Computed values

Task: estimate the r2SCAN result for Mg3PdPt (Cmcm).
Answer: electrons per atom (filled shells, Pd 4d) 9.7, band centre from the Fermi level (filled shells, Pd 4d) -3.18 eV, electrons per atom (filled shells, Pt 5d) 9.5 and band centre from the Fermi level (filled shells, Pt 5d) -3.32 eV

Q: What does r2SCAN give for Ca6MgAg5 (P2/m)?
A: The electrons per atom (filled shells, Ag 4d) is 9.9 and the band centre from the Fermi level (filled shells, Ag 4d) is -4.95 eV.

Task: estimate the r2SCAN+U result for Ni2Fe3W(PO4)6 (R3).
Answer: electrons per atom (filled shells, Ni 3d) 8.2, band centre from the valence band top (filled shells, Ni 3d) -3.82 eV, electrons per atom (filled shells, Fe 3d) 5.6, band centre from the valence band top (filled shells, Fe 3d) -6.46 eV, electrons per atom (filled shells, W 5d) 3.3 and band centre from the valence band top (filled shells, W 5d) -5.16 eV

Q: What does r2SCAN give for Ni5B2 (C2/c, no. 15)?
A: The electrons per atom (filled shells, Ni 3d) is 8.8, the band centre from the Fermi level (filled shells, Ni 3d) is -2.17 eV, the electrons per atom (filled shells, B 2p) is 2.8 and the band centre from the Fermi level (filled shells, B 2p) is -4.82 eV.

Task: estimate the r2SCAN+rVV10 result for TlNBr (P21/c).
Answer: electrons per atom (filled shells, Br 4p) 5.4 and band centre from the valence band top (filled shells, Br 4p) -1.50 eV

Task: estimate the r2SCAN+rVV10 result for Mn2Te3 (C2/m).
Answer: electrons per atom (filled shells, Mn 3d) 5.4, band centre from the Fermi level (filled shells, Mn 3d) -3.69 eV, electrons per atom (filled shells, Te 5s) 1.9, band centre from the Fermi level (filled shells, Te 5s) -11.38 eV, electrons per atom (filled shells, Te 5p) 4.6 and band centre from the Fermi level (filled shells, Te 5p) -2.95 eV

Q: What does r2SCAN+rVV10 give for SrAg2MgCl6 (R3)?
A: The electrons per atom (filled shells, Ag 4d) is 9.9, the band centre from the valence band top (filled shells, Ag 4d) is -1.71 eV, the electrons per atom (filled shells, Cl 3p) is 5.7 and the band centre from the valence band top (filled shells, Cl 3p) is -2.77 eV.

Q: What does r2SCAN+rVV10 give for AsTe (I4/mmm)?
A: The electrons per atom (filled shells, As 4s) is 1.9, the band centre from the Fermi level (filled shells, As 4s) is -10.91 eV, the electrons per atom (filled shells, As 4p) is 3.2, the band centre from the Fermi level (filled shells, As 4p) is -3.67 eV, the electrons per atom (filled shells, Te 5s) is 1.9 and the band centre from the Fermi level (filled shells, Te 5s) is -11.67 eV.

Task: estimate the r2SCAN result for Pd3Ca2Ge4Si (P-4m2, no. 115).
Answer: electrons per atom (filled shells, Si 3p) 2.8 and band centre from the Fermi level (filled shells, Si 3p) -4.38 eV

Task: estimate the r2SCAN result for Sc4Ge2C (I4/mmm, no. 139).
Answer: electrons per atom (filled shells, Sc 3d) 1.7, band centre from the Fermi level (filled shells, Sc 3d) -2.49 eV, electrons per atom (filled shells, Ge 4s) 1.5, band centre from the Fermi level (filled shells, Ge 4s) -8.49 eV, electrons per atom (filled shells, Ge 4p) 3.5 and band centre from the Fermi level (filled shells, Ge 4p) -2.21 eV

Task: estimate the r2SCAN result for Rh2GaBa5O11 (Pnma, no. 62).
Answer: electrons per atom (filled shells, Rh 4d) 6.8, band centre from the valence band top (filled shells, Rh 4d) -3.93 eV, electrons per atom (filled shells, O 2p) 5.1 and band centre from the valence band top (filled shells, O 2p) -2.79 eV

Task: estimate the r2SCAN result for Mg2ZrPd8 (C2/m).
Answer: electrons per atom (filled shells, Zr 4d) 2.7, band centre from the Fermi level (filled shells, Zr 4d) -3.22 eV, electrons per atom (filled shells, Pd 4d) 9.4 and band centre from the Fermi level (filled shells, Pd 4d) -2.89 eV

Q: What does r2SCAN give for Cu11Ga (Cmmm)?
A: The electrons per atom (filled shells, Cu 3d) is 9.8, the band centre from the Fermi level (filled shells, Cu 3d) is -3.14 eV, the electrons per atom (filled shells, Ga 4s) is 1.4, the band centre from the Fermi level (filled shells, Ga 4s) is -7.23 eV, the electrons per atom (filled shells, Ga 4p) is 2.9 and the band centre from the Fermi level (filled shells, Ga 4p) is -4.24 eV.

Task: estimate the r2SCAN result for Sc2VRh5B2 (P4/mbm).
Answer: electrons per atom (filled shells, B 2p) 2.5 and band centre from the Fermi level (filled shells, B 2p) -4.71 eV

Q: What does r2SCAN give for Mn3Nb2Si (P6_3/mmc, no. 194)?
A: The electrons per atom (filled shells, Nb 4d) is 4.3, the band centre from the Fermi level (filled shells, Nb 4d) is -2.29 eV, the electrons per atom (filled shells, Mn 3d) is 5.9, the band centre from the Fermi level (filled shells, Mn 3d) is -2.00 eV, the electrons per atom (filled shells, Si 3p) is 3.1 and the band centre from the Fermi level (filled shells, Si 3p) is -3.93 eV.

Task: estimate the r2SCAN result for Zn3Au2Ca (P6/mmm, no. 191).
Answer: electrons per atom (filled shells, Au 5d) 9.8, band centre from the Fermi level (filled shells, Au 5d) -5.17 eV, electrons per atom (filled shells, Zn 3d) 10 and band centre from the Fermi level (filled shells, Zn 3d) -7.62 eV

Q: What does r2SCAN give for Al7Ir4Ca3 (C2/m, no. 12)?
A: The electrons per atom (filled shells, Ir 5d) is 8.4, the band centre from the Fermi level (filled shells, Ir 5d) is -2.75 eV, the electrons per atom (filled shells, Al 3p) is 2.2 and the band centre from the Fermi level (filled shells, Al 3p) is -3.40 eV.

Task: estimate the r2SCAN+rVV10 result for Tl2KCsBr4 (P2/m, no. 10).
Answer: electrons per atom (filled shells, Cs 5p) 6.0, band centre from the valence band top (filled shells, Cs 5p) -7.12 eV, electrons per atom (filled shells, K 3p) 6.0, band centre from the valence band top (filled shells, K 3p) -12.68 eV, electrons per atom (filled shells, Tl 6s) 2.0 and band centre from the valence band top (filled shells, Tl 6s) -3.55 eV

Task: estimate the r2SCAN+rVV10 result for Ba2IrSi (R3m).
Answer: electrons per atom (filled shells, Ba 5p) 6.0, band centre from the Fermi level (filled shells, Ba 5p) -13.97 eV, electrons per atom (filled shells, Ir 5d) 8.4, band centre from the Fermi level (filled shells, Ir 5d) -2.70 eV, electrons per atom (filled shells, Si 3p) 3.3 and band centre from the Fermi level (filled shells, Si 3p) -3.03 eV

Task: estimate the r2SCAN result for Ag6S2F3 (P-1, no. 2).
Answer: electrons per atom (filled shells, Ag 4d) 9.8, band centre from the Fermi level (filled shells, Ag 4d) -3.16 eV, electrons per atom (filled shells, S 3p) 4.8, band centre from the Fermi level (filled shells, S 3p) -3.38 eV, electrons per atom (filled shells, F 2p) 5.7 and band centre from the Fermi level (filled shells, F 2p) -3.67 eV

Task: estimate the r2SCAN result for Al3Ni12Ge (P4/mmm, no. 123).
Answer: electrons per atom (filled shells, Ni 3d) 8.9, band centre from the Fermi level (filled shells, Ni 3d) -2.07 eV, electrons per atom (filled shells, Al 3p) 2.4, band centre from the Fermi level (filled shells, Al 3p) -4.36 eV, electrons per atom (filled shells, Ge 4s) 1.5 and band centre from the Fermi level (filled shells, Ge 4s) -9.71 eV

Q: What does r2SCAN give for InAg2BS4 (I-4, no. 82)?
A: The electrons per atom (filled shells, S 3p) is 4.6 and the band centre from the valence band top (filled shells, S 3p) is -3.36 eV.

Task: estimate the r2SCAN result for YCuAl (Pnma).
Answer: electrons per atom (filled shells, Y 4d) 2.1, band centre from the Fermi level (filled shells, Y 4d) -2.10 eV, electrons per atom (filled shells, Cu 3d) 9.7, band centre from the Fermi level (filled shells, Cu 3d) -3.34 eV, electrons per atom (filled shells, Al 3p) 2.6 and band centre from the Fermi level (filled shells, Al 3p) -2.14 eV

Task: estimate the r2SCAN result for NbPd2Pt2 (C2/m).
Answer: electrons per atom (filled shells, Nb 4d) 4.0, band centre from the Fermi level (filled shells, Nb 4d) -3.04 eV, electrons per atom (filled shells, Pd 4d) 9.2, band centre from the Fermi level (filled shells, Pd 4d) -3.06 eV, electrons per atom (filled shells, Pt 5d) 8.9 and band centre from the Fermi level (filled shells, Pt 5d) -3.41 eV